{"formula": "β-Si3N4(0001) (6.0 NH2/nm², 6.0 NH/nm²)", "case": "N atom (in C6H19HfN4; bonded to 2 C and Hf; one of 2 alike) of the adsorbed product of the step N-Hf(NEtMe)3* + N2H4 → N-Hf(NEtMe)2(NHNH2)* + HNEtMe (earlier: Hf(NEtMe)4 binds at N-H and loses NEtMe as HNEtMe), θ = 0.67 nm⁻²", "xc": "r2SCAN ΔSCF on r2SCAN+rVV10 geometries", "remark": "not checked against measurements; the product may have lower forms", "core-level N 1s binding-energy shift (relative to N bonded to 2 C and Hf in gaseous Hf(NEtMe)4) [eV]": -1.56, "initial-state part of the N 1s shift (relative to N bonded to 2 C and Hf in gaseous Hf(NEtMe)4) [eV]": -0.81, "final-state (screening) part of the N 1s shift (relative to N bonded to 2 C and Hf in gaseous Hf(NEtMe)4) [eV]": -0.75}